According to optB88-vdW, a gallium-on-zinc substitution (site 2 of 3) in orthorhombic BaZn₅ in Cmcm (1 in 20) (remark: doubtful: it includes the strain energy of another functional's geometry) has a substitution energy E_sub of -0.09 eV.
According to PBEsol, a manganese-on-copper substitution in double perovskite Sr₂IrCuO₆ (1 in 5) (remark: not the ground state) has a substitution energy E_sub of -3.24 eV.
At the r²SCAN level, a titanium-on-tantalum substitution in triclinic TaNb₅As₂P₄ in P1 (1 in 4) shows a substitution energy E_sub of -0.27 eV.
According to optPBE-vdW, a hafnium-on-titanium substitution (next to 1 Ti, 12 V and 3 Zr) in trigonal ZrTi₃V₈ in P3m1 (1 in 9) (remark: doubtful: it includes the strain energy of another functional's geometry) has a substitution energy E_sub of -0.22 eV.
At the MACE-MPA-0 (machine-learned potential) level, an erbium-on-vanadium substitution (12-fold site) in tetragonal V₃B₂ in P4/mbm (1 in 18) shows a substitution energy E_sub of 2.86 eV.
According to AM05, a boron-on-nitrogen substitution (next to 6 W) in hexagonal W₂MoN₃ in P6̄m2 (1 in 12) (remark: doubtful: it includes the strain energy of another functional's geometry) has a substitution energy E_sub of -0.96 eV.
At the PBEsol level, a copper-on-beryllium substitution in orthorhombic Fr₂BeSe₂ in Ibam (1 in 6) shows a substitution energy E_sub of 1.62 eV.
At the PBEsol level, a tin-on-silicon substitution in tetragonal Fe₄IrCoSi₂ in P4̄m2 (1 in 8) shows a substitution energy E_sub of 1.98 eV.
According to optB88-vdW, a gallium-on-gold substitution in tetragonal Au₂In₃Sb in P4̄m2 (1 in 8) (remark: doubtful: it includes the strain energy of another functional's geometry) has a substitution energy E_sub of 0.57 eV.
According to vdW-DF-cx, S substituting for O (site 3 of 3) in Sr2Ir3O8 in C2/m (1 in 16) (remark: doubtful: it includes the strain energy of another functional's geometry) has a substitution energy E_sub of 2.07 eV.
At the PBEsol level, a phosphorus-on-tellurium substitution in rhombohedral tellurium trioxide in R3̄c (1 in 8) shows a substitution energy E_sub of -0.41 eV.
According to rSCAN, I substituting for Se in pyrite-type MgSe2 in Pa-3 (1 in 16) (remark: doubtful: it includes the strain energy of another functional's geometry) has a substitution energy E_sub of 0.89 eV.
According to PET-OMAD-S (machine-learned potential), a platinum-on-silicon substitution in ThSi2-type yttrium disilicide in I4₁/amd (1 in 20) has a substitution energy E_sub of -2.77 eV.
At the SevenNet-l3i5 (machine-learned potential) level, La substituting for V in A15 V3Au in Pm-3n (1 in 24) shows a substitution energy E_sub of 2.07 eV.
According to r²SCAN, Pb substituting for Ge in MgAg2GeS4 in I-4 (1 in 5) has a substitution energy E_sub of 1.01 eV.
At the r²SCAN+rVV10 level, a scandium-on-zirconium substitution (next to 3 S and 3 Se) in a sheet of Zr₂TiS₃Se₃ (1 in 6) (remark: doubtful) shows a substitution energy E_sub of 0.17 eV.